Computed values

Crystal, Symmetry, Method, Remark, Ba2UNiO6–Sr2UNiO6 mixing energy (Fm-3m endmembers as reference) [meV/atom]
NiUSrBaO6, F-43m, HISS, doubtful: the cell and its end members may not have kept one structure, 4.646